Computed values

Formula, Symmetry, Theory, Remark, Result
Cs2 Se1 Te2 Tl2, "C2/m, No. 12", r2SCAN+rVV10, -, solar absorptance at zero transmittance 65 %; luminous transmittance of a 10 nm thick film 68 %; hyperbolic bandwidth 0.70 eV; average interband ε₂ between 800 and 2500 nm 11
Al2 Cu2 Hf2 Ni1 Rh1, "P-4m2, No. 115", DFT (r2SCAN), -, hyperbolic bandwidth 0.00 eV; average interband ε₂ between 800 and 2500 nm 30
ordered ZnIn0.5Ga4.5, "P6/mmm, No. 191", DFT (r2SCAN), -, 4s-projected electron count per Ga site in the occupied bands 1.3; barycentre of the filled part of the Ga 4s band referenced to the Fermi energy -5.71 eV; 4p-projected electron count per Ga site in the occupied bands 2.0; barycentre of the filled part of the Ga 4p band referenced to the Fermi energy -4.06 eV
VRh8Pt2, P-1, DFT (r2SCAN), -, calculated bandgap 0.0 eV
NaLiAc2Te4, P2/m, r2SCAN+rVV10, -, average Bader volume of Na 10.2 Å^3; average Bader volume of Li 4.8 Å^3; average Bader volume of Ac 27.2 Å^3; average Bader volume of Te 52.6 Å^3
Gd3CoNi, C2/m, DFT (r2SCAN), "metallic, and in good metals electrons carry most of the heat", K/G 2.36; longitudinal sound velocity vL 3.06 km s⁻¹; S-wave velocity VS 1.59 km s⁻¹; average acoustic velocity 1.78 km s⁻¹; Debye temperature 186 K; glass limit of κ_lat 0.43 W/m·K
Cu5 Ni2 Zn2, "Cm, No. 8", DFT (r2SCAN), -, intensity reflection coefficient at 450 nm 60 %; intensity reflection coefficient at 550 nm 65 %; intensity reflection coefficient at 633 nm 67 %; intensity reflection coefficient at 650 nm 68 %
Ir1 La6 Zn5, "Cmmm, No. 65", DFT (r2SCAN), -, volume per atom 26 Å³/atom
Bi1 Pd2 Pt4, "C2/m, No. 12", DFT (r2SCAN), -, 4d-projected electron count per Pd site in the occupied bands 9.3; barycentre of the filled part of the Pd 4d band referenced to the Fermi energy -2.84 eV; 5d-projected electron count per Pt site in the occupied bands 9.0; barycentre of the filled part of the Pt 5d band referenced to the Fermi energy -3.02 eV; 6s-projected electron count per Bi site in the occupied bands 1.7; barycentre of the filled part of the Bi 6s band referenced to the Fermi energy -11.54 eV
ordered Mg0.5Hg0.5Se, "R3m, No. 160", hybrid DFT (HSE06), -, calculated lowest direct bandgap 1.12 eV; calculated band gap with SOC 1.00 eV; calculated Eg^dir (with SOC) 1.00 eV
Bi7 Sb5, "Cm, No. 8", r2SCAN+rVV10, -, average Bader volume of Bi 33.0 Å^3; average Bader volume of Sb 34.4 Å^3
YMn2Si2C, P4/mmm, DFT (r2SCAN), -, formation energy from the elements -0.5 eV atom⁻¹
Cr12 Ga2 Mg3 Se24, "I-4m2, No. 119", r2SCAN shifted to the HSE06 gap, -, ordinary refractive index at 589 nm 3.55; nc(589 nm) 3.62
Ga1 Nb2 Ru3, "P4/mmm, No. 123", DFT (r2SCAN), -, modulus of rigidity (G) 76.5 GPa; Young's modulus E 207 GPa; Poisson's ratio ν 0.36; ρ 10.3 g cm⁻³; K 239 GPa; universal elastic anisotropy (AU) 0.73
C4H8MgN2O8S, "P-1, No. 2", r2SCAN+rVV10, -, minimum H–O interatomic distance 0.97 angstrom; minimum C–O interatomic distance 1.25 angstrom; minimum N–C interatomic distance 1.32 angstrom; minimum N–S interatomic distance 1.62 angstrom; minimum Mg–O interatomic distance 2.04 angstrom
O6 Ti1 Tl1 V1, "P4_2nm, No. 102", hybrid DFT (HSE06), -, calculated bandgap 1.9 eV
In2TeS4, I4/m, r2SCAN+rVV10, -, valence-band separation Ev1 − Ev2 0.36 eV
F6 Ga1 Nb1, "P312, No. 149", DFT (r2SCAN), -, avg. Bader charge (Ga) 0.97 e; avg. Bader charge (Nb) 3.16 e; avg. Bader charge (F) -0.69 e
CrVO4-type TiPO4, -, r2SCAN+U, -, 3d-projected electron count per Ti site in the occupied bands 2.1; barycentre of the filled part of the Ti 3d band referenced to the valence band edge Ev -2.98 eV; 3p-projected electron count per P site in the occupied bands 1.0; barycentre of the filled part of the P 3p band referenced to the valence band edge Ev -7.23 eV; 2p-projected electron count per O site in the occupied bands 5.0; barycentre of the filled part of the O 2p band referenced to the valence band edge Ev -4.92 eV
Cs2CoTiS4, Fddd, r2SCAN+rVV10 shifted to the HSE06 gap, -, "direct optical absorption onset E_onset at 1 μm⁻¹ 3.40 eV; calculated excess of the optical onset over the energy gap 0.17 eV; direct optical absorption onset E_onset at 10 μm⁻¹ 3.60 eV; linear absorption coefficient (direct transitions, 589 nm) 0.00 per μm; ideal PCE at 0.5 μm absorber thickness (direct transitions only) 2.0 %"
Al1 Ir1 Mn1 Nb1, "F-43m, No. 216", DFT (r2SCAN), -, compression modulus 242 GPa
Cr1 F12 Ta2, "P-1, No. 2", r2SCAN+U+rVV10, -, ΘCW 0.35 K
Ca2 La1 Mn3 O9, "Pnma, No. 62", r2SCAN+U, -, orbital-resolved DOS at EF for Ca 3d (eV⁻¹ per Ca atom) 0.006; orbital-resolved DOS at EF for La 5d (eV⁻¹ per La atom) 0.006; orbital-resolved DOS at EF for La 4f (eV⁻¹ per La atom) 0.002; orbital-resolved DOS at EF for Mn 3d (eV⁻¹ per Mn atom) 0.35; orbital-resolved DOS at EF for O 2p (eV⁻¹ per O atom) 0.076
Co1 Pd2 Ta1, "Amm2, No. 38", DFT (r2SCAN), -, orbital-resolved DOS at EF for Ta 5d (eV⁻¹ per Ta atom) 0.69; orbital-resolved DOS at EF for Co 3d (eV⁻¹ per Co atom) 0.58; orbital-resolved DOS at EF for Pd 4d (eV⁻¹ per Pd atom) 0.21